CoCp(CO)2 adsorbed on Si-terminated CoSi2(111) precovered with 5.4 CH3 per nm², surface cell area 1.49 nm² by optB88-vdW//rev-vdW-DF2 (remark: the same calculation in rev-vdW-DF2 missed its lab check on clean surfaces; the surface itself rearranges) → surface binding energy of the adsorbate, E_b (negative if bound) -1.33 eV, shift in adsorption energy vs. the clean surface (positive if weaker) 0.00 eV
fluorinated anatase TiO2(001), with 4.7 terminal F per nm², after replacing 0.8 O per nm² by 2 F each, 1.28 nm² cell by r²SCAN+rVV10 (remark: a rebuilt layer, which a real surface needn't reach) → change in the vacuum level from the unmodified surface, with potentials aligned deep in the slab 0.06 eV
Hf (hafnium metal) (P6₃/mmc), Liᵢ diffusion by PBEsol on r²SCAN geometries (remark: not checked against measurements) → dissolution energy of Li at the rate-limiting saddle point (reference: bulk lithium) 3.08 eV
the gas-phase protolysis Al(CH3O)2Cl + CH3OH → Al(CH3O)3 + HCl by PBE0-D3(BJ)//ωB97X-D3(BJ) → 298 K reaction enthalpy 30.0 kJ mol⁻¹
amorphous GaZnO_x (Ga/Zn = 1/1), Zn atom (bonded to 4 O; 2.99 Å from the defect) at an O vacancy holding one H (charge -1; as H on metal; the missing O was bonded to 2 Ga and 1 Zn; nearest metals Ga at 1.8 Å, Ga at 1.8 Å, Zn at 2.4 Å, Zn at 3.0 Å and Zn at 3.3 Å) by LAK on r²SCAN geometries (remark: such values missed their lab check; a learned potential made the glass; metals trap two of the electrons) → C_Q (e²qQ/h) of ⁶⁷Zn 19.3 MHz
AlMo₃ (Pm-3n), Cr₃Si-type phase, under pure shear stress on (001) along [110] by DFT (r2SCAN) → bond distance r_Mo–Al (bond with the largest elongation, shear strain 17.5%) 2.932 Å, bond distance r_Mo–Al (bond with the largest elongation, shear strain 21%) 2.977 Å, bond distance r_Mo–Al (bond with the largest elongation, shear strain 24.5%) 3.027 Å, bond distance r_Mo–Al (bond with the largest elongation, shear strain 28%) 3.079 Å, bond distance r_Mo–Al (bond with the largest elongation, shear strain 31.5%) 3.132 Å, bond distance r_Mo–Al (bond with the largest elongation, shear strain 35%) 3.187 Å
SiH(CH₃)₃ on Mo(110) with 10.7 preadsorbed Si atoms per nm², surface cell area 1.12 nm² by rev-vdW-DF2 → Bader net charge Q_ads -0.04 e, ΔΦ (after minus before adsorption) -0.26 eV, highest harmonic vibrational frequency of the adsorbate 3009 cm⁻¹
a-Al₂O₃ with OH coverage of 7.2 nm⁻², N atom (in NH; bonded to H, and to O of the surface; accepting an H bond from O) of reacted atomic N (turned into NH (with H from the slab, on O)), adsorbed at an areal density of 0.90/nm² by r²SCAN+rVV10 (remark: one small patch, and a learned potential made the glass; the surface is metastable, as it has a lower form; other products may be lower) → bonded N–H distance 1.02 Å, r(N_ads–O_surf) 1.33 Å, accepted H-bond length (H···acceptor, O donor) 1.55 Å, height relative to the topmost heavy atom of the surface before adsorption 0.1 Å
isolated Co adatom at the B-type step (triangular microfacet) on Zr(0001) by transition-state theory on r²SCAN+rVV10 with PBEsol's prefactor (remark: this method missed its lab check on barriers; functionals disagree on its spin; the slab's magnetism may be an artefact; only a scale, as the barrier is under 3 kT) → hopping rate per path along the step edge, at its foot, at 250 °C 1.3e+11 s⁻¹, hopping rate per path along the step edge, at its foot, at 400 °C 2.5e+11 s⁻¹
AlN (aluminium nitride) (F-43m), tensile loading in the [111] direction, uniaxial stress state by HSE06 on r²SCAN geometries (remark: on a coarse k-mesh that may miss the band edges) → E_g at the highest stress reached with r2SCAN 3.59 eV
bare Au(111), ordered monolayer of the sulfonic acid C18H38O3S (R-SO3H → RSO3* + ½ H2, R = octadecyl), 3.43 molecules per nm², 1 per cell by rev-vdW-DF2 (remark: this kind of calculation missed its lab check; without the herringbone reconstruction) → monolayer height, measured from the uncoated surface's highest atom to the molecules' highest atom with H omitted 17.5 Å
Mo₂C (molybdenum hemicarbide) (Pbcn), vacancy-assisted Zn migration, on the Mo site, paired with a V_Mo, axes a < c < b, rich limits from the pure elements or spontaneous vacancy formation, competing phases ignored by PBEsol on r²SCAN geometries (remark: the same calculation in r2SCAN missed its lab check; diffusion in real samples may be far faster) → diffusion activation energy at the equilibrium vacancy concentration under Mo-rich conditions 5.58 eV, diffusion activation energy at the equilibrium vacancy concentration under C-rich conditions 5.27 eV
gas-phase abstraction Cu(P(CH3)3)(acac) + CH3 → Cu(CH3C(O)CHC(CH2)O)(P(CH3)3) + CH4, acac: acetylacetonate by ωB97X-D3(BJ) → ΔS‡(298 K, 1 bar) relative to separated reactants on the doublet surface -130.8 J/(mol K), zero-point energy correction to the activation enthalpy from separated reactants (doublet pathway) -2.7 kJ mol⁻¹
bare Rh(111), band of the antisymmetric deformation of CH3 bonded to N (the higher in wavenumber of 2 such; 2 modes per cell) at the reacting site before the step NMe2* + H* → HNMe2 (earlier: HNMe2 dissociates at a bond to H), 1.0 nm² cell by r²SCAN+rVV10 (remark: such values missed their lab check in r2SCAN+rVV10) → harmonic wavenumber of the lowest mode in the band 1451 cm⁻¹, position of the band's highest-lying mode in the harmonic approximation 1469 cm⁻¹
S diffusion in fcc Ir (bulk) by DFT-PBEsol (remark: the same calculation in r2SCAN missed its lab check) → overall diffusion activation energy (migration plus any defect formation) 3.02 eV
SiH2Cl adsorbed on Ni-terminated δ-Ni2Si(100) (axes b < a < c) precovered with 13.4 Si per nm², 1.05 nm² cell by rev-vdW-DF2 (remark: this method missed its lab check on clean surfaces; the surface itself rearranges) → energy of formation from SiH₄(g), HCl(g) and H₂(g) -1.79 eV, shift in adsorption energy vs. the clean surface (positive if weaker) 0.91 eV
hydroxylated wurtzite ZnO(0001), with 5.6 bridging OH per nm², surface O atom (bonded to H and Zn; accepting an H bond from N, accepting an H bond from O; 0.6 Å above the adsorbate-free surface's top heavy atom; one of 2 alike) beside intact adsorbed NH3, coverage 0.92 per nm² by PBEsol ΔSCF on r²SCAN+rVV10 geometries (remark: the slab has an unscreened polarization field; the slab's own field lowers the top's lines by roughly 0.2 eV against the substrate's; a bond of the surface opens) → O 1s binding energy (referenced to the vacuum level of the adsorbate-free surface, calibrated to one measured line) 534.02 eV, oxygen 1s core-electron binding energy shift (ΔCEBE) from the same level in the substrate 0.49 eV
Re_i in amorphous W₆₄B₂₀N₁₆, seeded in the largest open-volume sites and relaxed, site-averaged by PBEsol on r²SCAN geometries (remark: the same calculation in r2SCAN missed its lab check; a learned potential made the glass; other atoms move most in some hops; single hops understate the barrier to diffusion) → energy barrier of the most facile single hop 2.27 eV, insertion energy at the transition state of the easiest hop, with respect to bulk Re 2.91 eV
monoclinic zirconium(IV) oxide (P2₁/c), La–Cl defect pair (La_Zr–Cl_O), charge 0, on the O site with 3 Zr at 2.05 to 2.16 Å, atom: Cl with 3 Zr at 2.46 to 3.00 Å, 10 O at 2.60 to 3.13 Å and 1 La at 2.80 Å, part of the defect by DFT (r2SCAN) → Cl Bader charge q (ground state) -0.70 e
•Ga≡As3 defect near the Al₂O₃/In₀.₅Ga₀.₅As(110) interface, 1.2 Å into the In0.5Ga0.5As from interface 1, the upper (110) face of In0.5Ga0.5As against Al2O3, total charge 0, reaction: Ga-H + H′2 → Ga-H′ + HH′ by RPBE + transition-state theory with a kT/h prefactor (remark: one path at one site in one model; not checked against measurements) → lg(k_f/s⁻¹), ZPE-corrected, at 125 °C 4.0, lg(k_f/s⁻¹), ZPE-corrected, at 400 °C 7.9, log10(k_reverse [s⁻¹]) at 125 °C, incl. ZPE -3.2, log10(k_reverse [s⁻¹]) at 400 °C, incl. ZPE 3.6
the gas-phase reaction CoCp2 + Si(NH2)4 → Co(NH2)Cp + Si(NH2)3(cyclo[CHCHCHCHCH]), second reactant: a molecular model of an amino group; surface modeled: silicon nitride by r²SCAN-D4//ωB97X-D3(BJ) (remark: not checked against measurements; the saddle lies below the separated products; another of the model's groups binds in the highest saddle, which may lie too low) → enthalpy change from separated reactants to the quartet-path TS at 298 K 158.8 kJ mol⁻¹
HBr/β-Si₃N₄(0001) with 6.0 nm⁻² Si–H and 6.0 nm⁻² NH, coverage 0.67 per nm², reacted: split into Br (unbound) and H (on N), 1 Br-H bond opened by RPBE-D3//r²SCAN+rVV10 (remark: not checked against measurements; other products may be lower) → reactive adsorption energy from the gas (negative if exothermic) -0.69 eV
vacancy on the Si sublattice near the nitrided SiO₂/4H-SiC interface on the polar faces, 3.8 Å into the 4H-SiC from interface 2, the C face, (000-1), of 4H-SiC against nitrided SiO2, at a site bonded to 4 C by hybrid DFT (HSE06) (remark: one site in one model; this method missed its lab check) → U_eff (q = -2) 0.40 eV, U_eff (q = -3) 0.59 eV
GaN(0001), with NH2 on three in four of the top Ga atoms and NH3 on the rest, after adsorbing 1.9 HF per nm², reaction HF(g) → HF(surface, split or whole), 1.05 nm² cell by rev-vdW-DF2//r²SCAN+rVV10 (remark: not checked against measurements; the polar slab has an unscreened field) → mean reaction energy between zero coverage and this coverage -1.44 eV, coverage-averaged reaction energy, 1.0 nm⁻² → this coverage -1.33 eV